First-principles data

At the r2SCAN+rVV10 level, Pnma CaSc2O4(001) on P213 FeSi(100) shows a W_sep of 1.57 J m⁻², a minimum distance across the interface d_min of 1.81 Å and an interface dipole (ID) of -1.26 eV.
At the r2SCAN+rVV10 with HSE06 band edges level, emplectite BiCuS2 (001)/tetragonal AlGaAs2 (001) [zincblende (100)] shows a valence band discontinuity ΔEv (positive if higher in BiCuS2) of -0.971 eV and a conduction band discontinuity ΔEc (positive if higher in BiCuS2) of -1.52 eV.
According to r2SCAN+rVV10, Pnnm CaCl2(110) on P4/nmm CaHBr(001) has a W_sep of 0.249 J m⁻², a minimum distance across the interface d_min of 3.08 Å and an interface dipole (ID) of 0.156 eV.
At the r2SCAN+rVV10 with HSE06 band edges level, P-42m AgIn5Se8(001) on F-43m InP(100) shows a valence band discontinuity ΔEv (positive if higher in AgIn5Se8) of -1.33 eV and a conduction band discontinuity ΔEc (positive if higher in AgIn5Se8) of -1.53 eV.
According to r2SCAN with hybrid band edges, amorphous Al0.8Ti0.2O1.6 on 4H-SiC (remark: a learned potential made the glass) has a valence band discontinuity ΔEv (positive if higher in 4H-SiC) of 2.74 eV.
According to r2SCAN+rVV10 with HSE06 band edges, wolframite-type ZnWO4 (010)/monoclinic MgWO4 (010) has a valence band discontinuity ΔEv (positive if higher in ZnWO4) of 0.0487 eV and a conduction band discontinuity ΔEc (positive if higher in ZnWO4) of -0.417 eV.
At the r2SCAN+rVV10 level, MgCu2-type ZrW2 (100) on an orthorhombic Ir3Si4 (100) substrate shows a W_sep of 4.84 J m⁻², a minimum distance across the interface d_min of 2.40 Å and a work function difference (ZrW2 minus Ir3Si4) of -0.352 eV.
At the r2SCAN+rVV10 level, P4/mcc NbTe4(100) on Immm V3B4(001) shows a W_sep of 2.18 J m⁻², a minimum distance across the interface d_min of 2.57 Å and a work function difference (NbTe4 minus V3B4) of 0.788 eV.